r²SCAN with independent particles and HSE06's gap, where absorption reaches 1 per μm gives tetragonal Ga₂GeTe in #122 (gap: HSE06, wavelength: 1550, thickness: 500) an E(α = 1 μm⁻¹) of 1.18 eV.
r2SCAN meta-GGA gives WSi2N4 in P63/mmc a ΔHf of -1.1 eV atom⁻¹.
r²SCAN+U gives CuPtF6 in P-1 an average volume per atom of 12 Å³/atom.
r²SCAN+rVV10 gives orthorhombic Zn₂CdYP₃ in #36 a ΔHf of -0.7 eV atom⁻¹.
HSE06 hybrid DFT gives orthorhombic TiTh₂O₆ in #68 a theoretical lowest direct bandgap of 5.22 eV and a mass per unit volume of 8.39 g/cm^3.
r²SCAN+rVV10, from the optical spectrum gives cubic Pt₄Mg₄GeSb₃ in #215 a free-carrier plasma frequency ωp of 4.77 eV.
the Boltzmann equation for a metal (r²SCAN, scaled by Ziman's formula, with PBEsol's spin-orbit correction) gives tetragonal Bi₂ZnCa in #139 an electrical resistivity due to phonon scattering at 77 K in the Ziman approximation, using r2SCAN with any correction for spin-orbit interaction of 30.68 μΩ·cm.
Boltzmann equation in r²SCAN+rVV10 gives tetragonal SnHgTl₂Te₄ in #121 (temperature: 300) an average κ_lat (r2SCAN+vdW, 300 K) of 0.30 W/m·K, a worst-direction phonon thermal conductivity kph at 300 K (Boltzmann transport, r2SCAN) of 0.24 W/m·K, a κL anisotropy (max/min) at 300 K from the r²SCAN phonon BTE of 1.82, a mean relative phonon linewidth at 300 K (BTE, r2SCAN) of 7.89 % and a proportion of κL due to wave-like phonon tunnelling at 300 K (Boltzmann equation, r2SCAN) of 22.52 %.
r2SCAN meta-GGA predicts that monoclinic BiNa₂SbSe₄ in #11 has a mass per unit volume of 5.42 g/cm^3, an E_hull (compound itself excluded from the hull) of 18 meV/atom and a cohesion energy of 2.93 eV atom⁻¹.
r²SCAN, for the best-conducting or the mean polarisation predicts that tetragonal Au₁₅Cu₃₀Rb₁₄ in #123 (wavelength: 633, thickness: 10) (remark: above a zero of ε1 at 1.67 eV that is too damped to count) has an energy ħω_pl of the lowest plasma resonance (highest-conductivity or mean polarisation) of 6.63 eV.
HSE06 hybrid DFT gives orthorhombic W₂NbGaZnO₈ in #36 a theoretical lowest direct bandgap of 2.57 eV, a bandgap calculated with spin–orbit coupling (SOC) of 2.37 eV, a mass per unit volume of 8.43 g/cm^3 and an E_hull (compound itself excluded from the hull) of 47 meV/atom.
HSE06 hybrid DFT predicts that tetragonal Ti₃Pb₄GeO₁₂ in #107 has a theoretical bandgap of 3.2 eV.